Simulation summary

Ge4SbPTe4 [R3m] (temperature: 300) was studied in self-consistent phonons (a learned potential corrected by r2SCAN+rVV10, on DFT's structure as the potential relaxed it when warm), where its static frequency of the softest supercell mode at room temperature from SCPH with an r2SCAN-corrected MLIP equals 16 cm^-1, its static-limit frequency of the lowest-lying mode that doubles the unit cell, from SCPH at room temperature with a machine-learned potential corrected to the r2SCAN level equals 16 cm^-1, its static SCPH frequency of the lowest zone-center optical mode at room temperature using an r2SCAN-corrected MLIP equals 33 cm^-1, its static frequency of the softest zone-centre optic mode, when that mode is polar, from SCPH at room temperature using an r²SCAN-corrected interatomic potential equals 33 cm^-1, its volume at room temperature from SCPH with an r2SCAN-corrected machine-learned potential equals 26.72 Å³ per atom and its vibrational free energy at room temperature from SCPH with an r2SCAN-corrected potential equals -52.8 meV atom⁻¹.

Within self-consistent phonons (a learned potential corrected by r2SCAN, on DFT's structure as the potential relaxed it when warm), orthorhombic Mg4BeSi10O25 [Cmme] (temperature: 300) is found to have a static frequency of the softest supercell mode at room temperature from SCPH with an r2SCAN-corrected MLIP of 17 cm^-1, a static-limit frequency of the lowest-lying mode that doubles the unit cell, from SCPH at room temperature with a machine-learned potential corrected to the r2SCAN level of 17 cm^-1, a static SCPH frequency of the lowest zone-center optical mode at room temperature using an r2SCAN-corrected MLIP of 29 cm^-1, a σ^A (300 K, SCPH, r²SCAN-corrected MLIP, incl. zero-point motion) of 0.20, a volume at room temperature from SCPH with an r2SCAN-corrected machine-learned potential of 14.09 Å³ per atom and a vibrational free energy at room temperature from SCPH with an r2SCAN-corrected potential of 78.9 meV atom⁻¹.

monoclinic hafnium pyrophosphate [P2_1/c] (temperature: 300) was studied in self-consistent phonons (a learned potential corrected by r2SCAN, on DFT's structure as the potential relaxed it when warm), where its static frequency of the softest supercell mode at room temperature from SCPH with an r2SCAN-corrected MLIP equals 44 cm^-1, its static-limit frequency of the lowest-lying mode that doubles the unit cell, from SCPH at room temperature with a machine-learned potential corrected to the r2SCAN level equals 44 cm^-1, its static SCPH frequency of the lowest zone-center optical mode at room temperature using an r2SCAN-corrected MLIP equals 59 cm^-1, its σ^A (300 K, SCPH, r²SCAN-corrected MLIP, incl. zero-point motion) equals 0.20, its volume at room temperature from SCPH with an r2SCAN-corrected machine-learned potential equals 14.32 Å³ per atom and its vibrational free energy at room temperature from SCPH with an r2SCAN-corrected potential equals 72.7 meV atom⁻¹.

Within self-consistent phonons (a learned potential corrected by r2SCAN+rVV10, on DFT's structure as the potential relaxed it when warm), orthorhombic Sr5As4 [Cmce] (temperature: 300) is found to have a static frequency of the softest supercell mode at room temperature from SCPH with an r2SCAN-corrected MLIP of 16 cm^-1, a static-limit frequency of the lowest-lying mode that doubles the unit cell, from SCPH at room temperature with a machine-learned potential corrected to the r2SCAN level of 16 cm^-1, a static SCPH frequency of the lowest zone-center optical mode at room temperature using an r2SCAN-corrected MLIP of 48 cm^-1, a static frequency of the softest zone-centre optic mode, when that mode is polar, from SCPH at room temperature using an r²SCAN-corrected interatomic potential of 48 cm^-1, an anharmonicity measure σ at room temperature from SCPH with an r2SCAN+rVV10-corrected potential of 0.21 and a volume at room temperature from SCPH with an r2SCAN-corrected machine-learned potential of 29.95 Å³ per atom.